Calculated properties

Mo3FeNi2C (Fd-3m) by r²SCAN → net spin moment 0.51 μ_B/atom
Ag8Zn3Si2 (I-43m) by r²SCAN → E_f 0.13 eV/atom
Ag2PdO3 (Imma) by r²SCAN → mean atomic volume 16.9 Å³/atom
Ba7Sr2Al6O18 (Pnnm) by r²SCAN → E_f -3.18 eV/atom
Ta2O3Br3 (P4/mmm) by HSE06 → calculated VBM–CBM gap 1.69 eV
Ca2GeO4 (Pbca), (001) face by r²SCAN → VBM depth below vacuum 4.54 eV
Lu3AlO6 (Ia-3) by HSE06 → calculated VBM–CBM gap 3.84 eV
Cu2BN (P-3m1) by r²SCAN → incompressibility 92 GPa
Sc2TlC (P63/mmc) by r²SCAN → modulus of rigidity (G) 59 GPa, Young's modulus (Y) 146 GPa
LiBe2AlS4 (Pmn21) by r²SCAN → E_f -1.30 eV/atom
Na2Si2O5 (I41) by r2SCAN, of the electrons alone, at long wavelengths → Δn 0.002, optical refractive index 1.495 [lab value: Na2Si2O5 (orthorhombic, Pbcn): refractive index 1.5 (at 589 nm, lower of two listed indices)]
CaTi2Ge2O9 (R-3c) by PBEsol → mean atomic volume 11.2 Å³/atom